Computed values

Calculations on an isolated Co solute atom in Chevrel-phase Mo3S4 with r²SCAN (remark: it replaces Mo) yield a heat of solution at saturation of 0.72 eV and a change of volume of 1.7 Å³ per solute atom. Calculations on the lanthanum self-interstitial in La2Zr2O7 (lanthanum zirconate) (C2/m, no. 12) (in the growth that favours it most) with r2SCAN with HSE06 band edges (remark: further charges may be stable) yield a formation energy with Fermi level at valence band top (charge -3) of 20.69 eV. With HSE06, we obtain for Ge3Sb4O12(100) (I-43d, no. 220) (a half-occupied layer of Ge termination above 2 O, from the bulk band edges) an electron affinity of 2.33 eV. Calculations on Cu2TcCl6 (R-3, no. 148) with r2SCAN+rVV10 yield a volume of 21.1 Å³ per atom.